(101) surface of α-cristobalite SiO₂ with 4.9 Q³ silanols/nm², band of the O-H stretch of hydrogen-bonded OH bonded to Si (one mode per cell) at the reacting site before the step O-HfCl3* + glycol → O-HfCl2(OCH2CH2OH)* + HCl (earlier: HfCl4 binds at O-H and loses Cl as HCl), lateral cell size 1.6 nm²
functional: rev-vdW-DF2
average length of the bonds undergoing the stretching vibration: 0.981 Å

Si(001)-(2×1) surface covered with adsorbed chlorine, band of the symmetric Si-Cl stretch of Cl bonded to Si (mixed with the Ge-Si stretch of Si bonded to three Cl and Ge; one mode per cell) at the reacting site after the step SiCl2(g) + Cl* → SiCl3* (at a surface Ge atom next to Si), lateral cell size 2.4 nm²
functional: r2SCAN+rVV10
remark: the product may have lower forms
average length of the bonds undergoing the stretching vibration: 2.036 Å
Cartesian spring constant between the bonded atoms along the internuclear axis: 15.2 eV/Å²
share of the assigned vibration in the band: 71 %